DFT results

When GaCrP in P-62m is calculated with DFT-LDA, the net magnetization is 0.0 μB per atom.
We ran DFT-LDA on Ti2WGe6 in C222 (-1.5% biaxial strain in the (001) plane) and found that its N(E) within ~0.2 eV of E_F is 0.319 states/eV per atom.